Simulation summary

When rock salt AlN with Dy on 33.3% of the cation sites (stress-free, one quasi-random Al32Dy16N48 cell) is calculated with PBEsol (remark: the same calculation in r2SCAN+rVV10 missed its lab check), the energy relative to the wurtzite phase is 244.3 meV per formula unit.
When Si–Si bond cleavage by water in the Si cluster model SiH(SiH3)F-SiH3 in the aqueous phase (associative mechanism, in pure water, 3 extra water molecules treated explicitly) is calculated with ωB97M-V/SMD//B3LYP-D4 (remark: this method missed its lab check), the gas-phase electronic part of the Gibbs energy barrier at 25 °C is 112.9 kJ/mol, the continuum solvation part of the Gibbs energy barrier at 25 °C is -54.0 kJ/mol, the zero-point part of the Gibbs energy barrier at 25 °C is -9.3 kJ/mol, the thermal enthalpy part of the Gibbs energy barrier at 25 °C is 0.4 kJ/mol and the entropic (-TΔS) part of the Gibbs energy barrier at 25 °C is 41.4 kJ/mol.
We ran r2SCAN on Cl substituting for Al at the coincidence interface of Al3Sc(111) with Ti-terminated TiN(111) (one solute atom per 0.87 nm², matched at 1:4 surface cells, rotated by 0°, TiN strained by -3.4% and -3.4%) (remark: not checked against measurements; an idealized interface, with no sites tried inside the TiN; the conductor would break within itself first) and found that its free-surface segregation energy from a substitutional site in bulk Al3Sc (negative if bound) (solute on the Al3Sc fracture surface) is -3.37 eV.
We ran scalar-relativistic r2SCAN on the He + Ir system (two neutral atoms in free space) (lowest-lying electronic state obtained) and found that its highest occupied orbital energy (0.1 Å apart) is -6.13 eV, its highest occupied orbital energy (0.125 Å apart) is -6.15 eV, its highest occupied orbital energy (0.15 Å apart) is -6.14 eV, its highest occupied orbital energy (0.2 Å apart) is -5.94 eV, its highest occupied orbital energy (0.25 Å apart) is -5.78 eV and its highest occupied orbital energy (0.3 Å apart) is -5.56 eV.
When Be on Ta's site in B-Ta2O5 in C2/c is calculated with r2SCAN, the unpaired electrons (charge +3) is 0.0, the unpaired electrons (charge +2) is 1, the unpaired electrons (charge +1) is 0.0, the unpaired electrons (charge 0) is 1, the unpaired electrons (charge -1) is 0.0 and the unpaired electrons (charge -3) is 0.0.
When an In atom (neighbours O at 2.14, 2.15, 2.18 and 2.21 Å; nearest metal In at 3.09 Å; 1.96 Å from the defect) with the most spin in its sphere at an O vacancy (charge +1; the missing O was bonded to 2 In and 1 Zn; nearest metals In at 2.0 Å, Zn at 2.1 Å, In at 2.2 Å, Ga at 3.5 Å and In at 3.5 Å) in In-Ga-Zn oxide (amorphous, 4:2:3 metal atomic ratio) is calculated with HSE06 on r2SCAN geometries (remark: not checked against measurements; a learned potential made the glass; it may ionize in a larger cell; this method's Ga and In couplings were 30 to 70% too small in two measured radicals; the isotropic part lacks core polarization; this form is never the stable one in HSE06), the isotropic ¹¹⁵In hyperfine coupling is 3514 MHz, the principal ¹¹⁵In hyperfine value (smallest in size) is 3455 MHz, the principal ¹¹⁵In hyperfine value (middle in size) is 3460 MHz and the principal ¹¹⁵In hyperfine value (largest in size) is 3627 MHz.
When gaseous Al2(C7H13N2)2(Me)4 in the saturated vapor over solid Al2(C7H13N2)2(Me)4 (C7H13N2 has SMILES CC(C)[N-]C1=NCCC1) (P21/c molecular crystal with 2 formula units in the primitive unit cell) is calculated with PBE0-D4//rev-vdW-DF2 (remark: the same calculation in rev-vdW-DF2 missed its lab check on differences between like compounds; melting and decomposition are ignored; this method overstates metal-organics' vapor pressures, on average over tenfold), the mole fraction (at the temperature where the vapor pressure is 1 Torr) is 0.025.
We ran PBEsol + Landauer transport on the aluminum-containing [1-10] symmetric tilt boundary Σ11(332) in bcc molybdenum (replacing Mo, 1.07 solute atoms per nm²) (remark: the same calculation in r2SCAN missed its lab check on pure metals' clean boundaries; may not be converged) and found that its specific resistance added to the clean boundary's is -0.034 fΩ m², its specific resistance is 0.851 fΩ m², its mean electron reflection probability is 51.5 % and its Landauer conductance per area is 0.6050 ×10¹⁵ S/m².
We ran DD-PBE0 on HSE06 geometries on a substitutional Cl impurity (Cl_Si) in Si (charge +2, spin 1/2, about C2v symmetry, nucleus: Si with 4 Si at 2.35 to 2.36 Å, 5.68 Å from the atom with the most spin, mean of 4 alike) (remark: the isotropic part lacks core polarization) and found that its isotropic ²⁹Si hyperfine coupling a is -12.7 MHz and its axial ²⁹Si hyperfine coupling b (A∥ = a + 2b) is -1.02 MHz.
When CCCCC* → CCC* + C2* on Ir(111) is calculated with harmonic transition-state theory on rev-vdW-DF2 (remark: this method missed its lab check on barriers), the log10 of the forward rate constant in s⁻¹ (200 °C) is -4.6, the log10 of the forward rate constant in s⁻¹ (300 °C) is -1.6, the log10 of the forward rate constant in s⁻¹ (400 °C) is 0.5 and the log10 of the backward rate constant in s⁻¹ (300 °C, per site at unit coverages) is 1.7.
We ran HISS on H_i near the a-SiO2/a-InGaZnO4 interface (0.6 Å deep in the amorphous SiO2 measured from interface #2, number of bonds: 1 to O for charge +1 e, 1 to Si for charge -1 e) (remark: one site in one model; shallow levels aren't counted) and found that its stable charge across the gap of amorphous InGaZnO4 is 1 e.
We ran transition-state theory on PBE0-D3(BJ)//ωB97M-V on the gas-phase reaction ZrEt4 → ZrHEt3 + C2H4 (remark: not checked against measurements; the saddle lies below the separated products) and found that its log10 of the high-pressure rate constant in s⁻¹ (200 °C) is -1.6, its log10 of the high-pressure rate constant in s⁻¹ (300 °C) is 0.7 and its log10 of the high-pressure rate constant in s⁻¹ (400 °C) is 2.3.
When the Ge + Cs system (two neutral atoms in free space) (for the lowest-energy unrestricted determinant found) is calculated with scalar-relativistic PBE0 (remark: unlike r2SCAN's), the net number of unpaired spins (0.5 Å apart) is 3.
We ran PBEsol ΔSCF on r2SCAN+rVV10 geometries on a surface Ge atom (bonded to H and 2 Ge, and to C of the adsorbate; 0.1 Å above the adsorbate-free surface's top heavy atom) beside reacted CO (inserted into a surface Ge-Si bond) on H:Si0.5Ge0.5(100)-(2×1) with both atoms of every dimer singly H-terminated (surface coverage 0.82 nm⁻²) (remark: one random arrangement of the alloy; a 3p hole stands in for the 3d one; other products may be lower) and found that its core-level Ge 3d5/2 binding energy (from the vacuum level of the adsorbate-free surface, calibrated to one measured line) is 33.88 eV and its core-level Ge 3d5/2 binding-energy shift (relative to the substrate's own line) is 0.19 eV.
When gaseous Zr(OH) (name: hydroxozirconium) is calculated with PBE0-D3(BJ)//ωB97X-D3(BJ) (remark: not checked against measurements), the vertical ionization energy is 6.01 eV, the adiabatic ionization energy is 5.99 eV, the vertical electron affinity is 0.53 eV, the adiabatic electron affinity is 0.64 eV and the anion vertical detachment energy is 0.75 eV.
When Ga-doped 4H-SiC (P6₃mc, 0.781% of Si sites substituted, 3.8×10²⁰ cm⁻³) (periodic array of neutral dopants, site beside 4 C (hexagonal), at the undoped r2SCAN lattice, site symmetry 3m) is calculated with r2SCAN (remark: not checked against measurements; another form is close in energy, and other methods may prefer it), the mean nearest-neighbor distance of Ga is 1.999 Å, the shortest nearest-neighbor distance of Ga is 1.990 Å, the longest nearest-neighbor distance of Ga is 2.002 Å, the displacement of Ga from the lattice site is 0.01 Å, the mean nearest-neighbor distance of the replaced atom in the undoped host is 1.888 Å and the mean linear lattice strain if the cell were freed is 0.054 %.
When the activated complex of the insertion RhH(CO)4(g) + SiH2(g) → Rh(SiH3)(CO)4(g) (2-step reaction in the singlet state, step 1) is calculated with ωB97X-D3(BJ), the magnitude of the imaginary frequency is 353 cm-1 and the total Hirshfeld charge on the first reactant's atoms is 0.31 e.
We ran transition-state theory on r2SCAN+rVV10 on the reaction Hf(MeCp)2Me(OMe) → C14H19HfO* + H* (by C-H scission; Hf(MeCp)2Me(OMe) = methoxo(methyl)bis(methylcyclopentadienyl)hafnium) at a full inhibitor layer of pyridine (bound by pyridine → C5H4N* + ½ H2; 4.7 per nm²), less one molecule per cell, on W (110), bare (1.48 nm² surface unit cell, gas-phase pressure of 10 Pa) (remark: not checked against measurements; a product has no bond to the surface, and might desorb; the reference layer relaxed to a lower form; with estimated vibrations) and found that its log10 of the reverse rate constant in s⁻¹ (250 °C) is 8.2.
When an adlayer of atomic I on Si-terminated C49-TiSi2(021) (axes a < c < b) (1.36 nm² cell) is calculated with rev-vdW-DF2, the work function (6.6 per nm²) is 4.97 eV, the mean Bader charge per adsorbate (6.6 per nm²) is -0.39 e, the work function (7.4 per nm²) is 4.89 eV and the mean Bader charge per adsorbate (7.4 per nm²) is -0.36 e.
We ran HSE06 on the F-for-O substitution in amorphous In-Zn oxide with 1 In to every 3 Zn (on a fourfold-coordinated O site with Zn (1.95, 2.00, 2.03 Å) and In (2.05 Å) neighbors in the pristine host) (remark: a learned potential made the glass; not checked against measurements; one site in one model; includes a lasting rearrangement of the glass) and found that its transition level below conduction band (+1/-1) is -1.42 eV.
We ran r2SCAN on a Ga interstitial (Ga_i) in β-Ga2O3 in C2/m, #12 (net magnetization 0 μB (q = +3), 1 μB (q = +2)) (remark: one charge is never the lowest (negative U); from an extrapolated curve; such values missed their lab check) and found that its relaxation energy (charge +2, from the geometry of charge +3) is 1.16 eV and its Huang Rhys factor (charge +2, from the geometry of charge +3) is 33.
When random substitution of silicon by phosphorus in NiSi in Pnma, #62 (Si-site fraction 6%, overall site fraction 3.1/100, no phonons, direction-averaged) is calculated with r2SCAN + Kubo-Greenwood on PBEsol geometries (remark: not checked against measurements; the extrapolation to zero broadening is over 20% unsure), the residual resistivity is 7.1 μΩ cm and the residual resistivity per defect concentration is 2.3 μΩ cm per % of sites.
We ran ωB97M-V//PBE0-D3(BJ) on the gas-phase reaction GaMe2(StBu) → GaMe2(SH) + Me2C=CH2 (remark: not checked against measurements) and found that its activation enthalpy at 298 K (one step) is 246.0 kJ/mol, its Gibbs energy of activation at 298 K and 1 bar (one step) is 236 kJ/mol, its Gibbs energy of activation at 500 K and 1 bar (one step) is 231 kJ/mol and its Gibbs energy of activation at 700 K and 1 bar (one step) is 227 kJ/mol.
We ran HSE06 on r2SCAN geometries on the F-43m InP host with sulfur incorporated at 3.7% of the phosphorus lattice positions (7.3×10²⁰ cm⁻³) (ordered neutral dopants, r2SCAN+rVV10 lattice parameters of the pristine host, spin-orbit coupling neglected) (remark: not checked against measurements; the sampled k-points may miss some valleys) and found that its Fermi level above the conduction band edge (undoped host with as many electrons in jellium) is 1.020 eV.
When an O atom (bonded to 1 In and 2 Ga at 1.81 to 2.10 Å) in amorphous In-Ga oxide (In:Ga = 3:1) (defect-free, quenched sample 2) is calculated with HSE06 on r2SCAN geometries (remark: such values missed their lab check; a learned potential made the glass), the quadrupole coupling C_Q of ¹⁷O is 4.99 MHz.
When a N antisite on the Al site (N_Al) in AlN (charge +3, spin 1/2, about Cs symmetry, nucleus: Al with 4 N at 1.87 to 1.91 Å, 1.91 Å from the atom with the most spin) is calculated with HSE06 (remark: the isotropic part lacks core polarization), the principal ²⁷Al hyperfine value (smallest in size) is -22.0 MHz, the principal ²⁷Al hyperfine value (middle in size) is -26.0 MHz and the principal ²⁷Al hyperfine value (largest in size) is -26.9 MHz.
When near-interfacial V_O defect containing 2 added H atoms, a-Al2O3 on a-In3GaZn2O8 (d_int = 0.4 Å (in a-In3GaZn2O8, from interface #1)) is calculated with HSE06 (remark: one site in one model; one charge is only metastable; the glass itself may hold the carrier; this method missed its lab check), the transition level above valence band of amorphous In3GaZn2O8 (+2/0) is 3.03 eV.
When the aqueous conversion of [Fe(C2H5O7P2)(OH)(H2O)3]⁻ (octahedral, sextet, ligand bound by 2 phosphoryl O, protonated at alcohol O and phosphoryl O) to [Fe(C2H5O7P2)(OH)(H2O)2]⁻ (trigonal bipyramidal, sextet, ligand bound by 2 phosphoryl O, protonated at alcohol O and phosphoryl O) (balanced by liquid water; ligand, in any protonation state: 1-hydroxyethane-1,1-diphosphonate) is calculated with PBE0-D3(BJ)/SMD//B3LYP-D4 with no outer waters (remark: not checked against measurements), the standard Gibbs energy change at 25 °C is 3.6 kJ/mol.
We ran r2SCAN on interstitial H near the interface of SiO2 on Si(110) (1.5 Å into the Si from interface 1, bonded to 2 Si at charge +1, bonded to 1 Si at charge -1) (remark: one site in one model; its depth differs with its charge; the same calculation in HSE06 missed its lab check) and found that its effective correlation energy U (charge 0) is -0.41 eV.
We ran PBEsol (partly with r2SCAN force constants) + T-matrix and Boltzmann transport on a N interstitial (N_i) in MgO (charge state -1, free-carrier scattering neglected, defect concentration 1 × 10²⁰ cm⁻³) (remark: the same calculation in r2SCAN missed its lab check on dopants that give free carriers; the defect's scattering is probably a little low; rough, as an atom is too loosely held to be harmonic) and found that its lattice thermal conductivity at 300 K (free paths limited by boundaries to 20 nm) is 15.6 W/(m K), its lattice thermal conductivity at 300 K (free paths limited by boundaries to 100 nm) is 23.3 W/(m K) and its lattice thermal conductivity at 300 K (free paths limited by boundaries to 1000 nm) is 28.8 W/(m K).
When the gas-phase dissociation SiEtCl3 → SiCl3 + C2H5 is calculated with CCSD(T)//ωB97X-D3(BJ) (remark: not checked against measurements), the bond dissociation energy at 0 K is 3.91 eV.
When vanadium on W's site beside C on S's site in free-standing monolayer 2H-WS2 is calculated with HSE06 (remark: such values missed their lab check), the transition level above valence band (+1/0) is -0.03 eV, the transition level below conduction band (+1/0) is 2.40 eV, the transition level relative to the vacuum level (+1/0) is -6.15 eV, the transition level above valence band (0/-1) is 0.99 eV, the transition level below conduction band (0/-1) is 1.38 eV and the transition level relative to the vacuum level (0/-1) is -5.13 eV.